Computed values

DFT (r2SCAN) gives a dangling bond on an As atom back-bonded to one As, one Ga and one In, near the interface between Al2O3 and In0.5Ga0.5As(001) terminated by As (1.4 Å into the In0.5Ga0.5As from interface 2, the lower As-terminated (001) face of In0.5Ga0.5As against Al2O3, total charge 0, reaction: As• + NH3 → As-NH2 + H) (remark: one path at one site in one model; the bonds that change differ from those named; the released atom ends up bonded, not free; the products have a lower arrangement; not checked against measurements) a ΔEFS vs. DB⁰ + NH3(g) of -0.53 eV.
r²SCAN+rVV10 gives a Si dangling bond (backed by two Ge and one O) near the interface of HfO2/SiO2 on Si0.75Ge0.25(001) strained to Si (0.4 Å into the Si0.75Ge0.25 from interface 4, the lower (001) face of Si0.75Ge0.25 against SiO2, total charge 0, reaction: Si• + NH3 → Si-NH2 + H) (remark: one path at one site in one model; the bonds that change differ from those named; the end was held apart, and is no minimum; the released atom ends up bonded, not free; not checked against measurements) a ΔEFS vs. DB⁰ + NH3(g) of -0.26 eV.
DFT (r2SCAN) predicts that a near-interface Si dangling bond with three O back-bonds at SiO2/Si-strained Si0.75Ge0.25(110) (4.3 Å into the amorphous SiO2 from interface 2, total charge 0, reaction: Si• + NH3 → Si-NH2 + H) (remark: one path at one site in one model; the bonds that change differ from those named; an end point may not be fully relaxed; the products have a lower arrangement; not checked against measurements) has a ΔEFS vs. DB⁰ + NH3(g) of -0.16 eV.